Simulation summary

| crystal | symmetry | system | theory | remark | result |
|---|---|---|---|---|---|
| Cd2Zn2SSe3 | P3m1, No. 156 | Bi_Se (next to 4 Zn), 1 in 12 | TASK | doubtful: the moment doesn't fit the electron count, so bands are partly filled on this k-mesh | net spin magnetization integrated over the cell 0.800 μ_B; maximum atom-resolved spin moment 0.263 μ_B |
| spinel Mg2VO4 | - | Cr_V, 1 in 4 | r²SCAN | doubtful: this method may have relaxed the cell to another structure than the given one | density of states N(E) averaged over approximately E_F ± 0.4 eV 0.196 states/eV per atom |